Simulation summary

With LC-ωPBE-D3(BJ)/SMD//B3LYP-D4, we obtain for the aqueous cleavage of the Si-O bond of Si-OH at a corner of the cage Si4O6, whose other corners bear H (a cluster model of SiO2) by HF with H3O⁺ (3 further explicit waters, etchant at 1 mol/L, its parts already together, associative path) (remark: this method missed its lab check) a free energy of activation ΔG_act (25 °C, max. rise from reactants or any prior minimum) of 52.2 kJ mol⁻¹ and a log10 k (Eyring, per bond, k in s⁻¹, 25 °C, 1 M preassociated etchant) of 3.6.
Calculations on the aqueous cleavage of the Si-O bond of Si(CH2Cl)(OH)2-OSiH3 (a cluster model of a low-k film or a silane's monolayer) by HF with H3O⁺ (3 further explicit waters, etchant at 1 mol/L, its parts already together, associative path) with PBE0-D3(BJ)/SMD//B3LYP-D4 (remark: this method missed its lab check) yield a free energy of activation ΔG_act (25 °C, max. rise from reactants or any prior minimum) of 71.7 kJ mol⁻¹ and a log10 k (Eyring, per bond, k in s⁻¹, 25 °C, 1 M preassociated etchant) of 0.2.
Calculations on the aqueous cleavage of the Si-O bond of Si(OH)2(O⁻)-OSiH3 (a cluster model of SiO2 in an alkali) by HF2⁻ (3 further explicit waters, etchant at 1 mol/L, associative path) with ωB97M-V/SMD//B3LYP-D4 (remark: this method missed its lab check; continuum solvation is poor at so high a charge) yield a free energy of activation ΔG_act (25 °C, max. rise from reactants or any prior minimum) of 56.5 kJ mol⁻¹, a log10 of the pseudo-first-order Eyring rate constant per bond in s⁻¹ at 25 °C and 1 mol/L etchant of 2.9 and an Eyring log(k_2/M⁻¹ s⁻¹) per bond at 25 °C and infinite dilution of 8.5.
With r2SCAN-D4/SMD//B3LYP-D4, we obtain for Si–O scission in Si(OH)3-OH(aq) by H3PO4 + H3O⁺ (3 further explicit waters, etchant at 1 mol/L, its parts already together, associative path) (remark: this method missed its lab check) a free energy of activation ΔG_act (25 °C, max. rise from reactants or any prior minimum) of 44.2 kJ mol⁻¹ and a log10 k (Eyring, per bond, k in s⁻¹, 25 °C, 1 M preassociated etchant) of 5.0.
Calculations on Si–C bond cleavage in the SiC or SiCO cluster model Si(OH)3-CH2SiH3 by OH⁻ in aqueous solution (1 further explicit water, etchant at 1 mol/L, associative path) with LC-ωPBE-D3(BJ)/SMD//B3LYP-D4 (remark: this method missed its lab check; with so few waters the separated reactants lie too high, so the etchant seems too reactive) yield a free energy of activation ΔG_act (25 °C, max. rise from reactants or any prior minimum) of 98.7 kJ mol⁻¹ and a log10 of the pseudo-first-order Eyring rate constant per bond in s⁻¹ at 25 °C and 1 mol/L etchant of -4.5.
Calculations on acid hydrolysis of the Si–O bond in Si(OH)3-OSn(OH)3 (tin silicate cluster model) with H3O⁺ in aqueous solution (3 further explicit waters, etchant at 1 mol/L, associative path) with ωB97M-V/SMD//B3LYP-D4 (remark: this method missed its lab check; the metal has fewer neighbors than in many solids, so may react far more easily than its film; the metal may hold too few waters; forms with a further bridge, which can be much lower, were left out) yield a free energy of activation ΔG_act (25 °C, max. rise from reactants or any prior minimum) of 63.8 kJ mol⁻¹ and a log10 of the pseudo-first-order Eyring rate constant per bond in s⁻¹ at 25 °C and 1 mol/L etchant of 1.6.
With r2SCAN-D4/SMD//B3LYP-D4, we obtain for the H3PO4-assisted SiF3-NHSiH3 + H2O reaction (aqueous Si–N cleavage, silicon nitride cluster model) (3 further explicit waters, etchant at 1 mol/L, associative path) (remark: this method missed its lab check; ωB97M-V's Si-N barriers are far below those from measured etch rates) a free energy of activation ΔG_act (25 °C, max. rise from reactants or any prior minimum) of 40.6 kJ mol⁻¹ and a log10 of the pseudo-first-order Eyring rate constant per bond in s⁻¹ at 25 °C and 1 mol/L etchant of 5.7.
Calculations on the aqueous cleavage of the Ga-O bond of [Ga(OH)3-OSi(OH)3]⁻ (a cluster model of a silicate of Ga) by acid hydrolysis with H3O⁺ (3 further explicit waters, etchant at 1 mol/L, hydrolysis) with ωB97M-V/SMD//B3LYP-D4 (remark: this method missed its lab check; the metal has fewer neighbors than in many solids, so may react far more easily than its film; the metal may hold too few waters; ωB97M-V's barriers on metals are below measured ones; forms with a further bridge, which can be much lower, were left out) yield a free energy of activation ΔG_act (25 °C, max. rise from reactants or any prior minimum) of 32.6 kJ mol⁻¹ and a log10 of the pseudo-first-order Eyring rate constant per bond in s⁻¹ at 25 °C and 1 mol/L etchant of 7.1.
Calculations on N(CH3)4⁺-assisted Si–O cleavage by aqueous OH⁻ in the SiF3-OSi(OH)3 model of SiO2 (3 further explicit waters, etchant at 1 mol/L, its parts already together, an alternative to the lowest path found, associative path) with r2SCAN-D4/SMD//B3LYP-D4 (remark: this method missed its lab check) yield a free energy of activation ΔG_act (25 °C, max. rise from reactants or any prior minimum) of 59.3 kJ mol⁻¹.
Calculations on Si-Si scission by F⁻(aq) (Si model cluster: SiH2F-SiH3) (3 further explicit waters, etchant at 1 mol/L, an alternative to the lowest path found, associative path) with LC-ωPBE-D3(BJ)/SMD//B3LYP-D4 (remark: this method missed its lab check; rough, as a constrained structure stands in for a saddle) yield a free energy of activation ΔG_act (25 °C, max. rise from reactants or any prior minimum) of 85.7 kJ mol⁻¹.
With PBE0-D3(BJ)/SMD//B3LYP-D4, we obtain for the aqueous cleavage of the Si-Cl bond of Si(OSiH3)2(OH)-Cl (a cluster model of SiO2 with leftover Cl) by water (3 further explicit waters, in pure water, an alternative to the lowest path found, direct path with no adduct) (remark: this method missed its lab check) a free energy of activation ΔG_act (25 °C, max. rise from reactants or any prior minimum) of 49.8 kJ mol⁻¹.
Calculations on the cleavage of the Y–O bond by HCl in water for the Y(OH)2(H2O)-OY(OH)2(H2O) cluster model of Y2O3 (3 further explicit waters, etchant at 1 mol/L, its parts already together, a path on which the metal first binds the new group) with ωB97M-V/SMD//B3LYP-D4 (remark: this method missed its lab check; the metal has fewer neighbors than in many solids, so may react far more easily than its film; the metal may hold too few waters; ωB97M-V's barriers on metals are below measured ones; forms with a further bridge, which can be much lower, were left out) yield a free energy of activation ΔG_act (25 °C, max. rise from reactants or any prior minimum) of 55.5 kJ mol⁻¹ and a log10 k (Eyring, per bond, k in s⁻¹, 25 °C, 1 M preassociated etchant) of 3.1.